Calculated properties

At the PBEsol level, substitutional S on the Al site at the Σ3 (112)[1-10] symmetric tilt grain boundary of CsCl-type IrAl (Γ = 1/0.88 atoms/nm²) (remark: not checked against measurements) shows an energy change on moving the solute from a substitutional site in bulk IrAl to the most stable segregation site of -1.12 eV.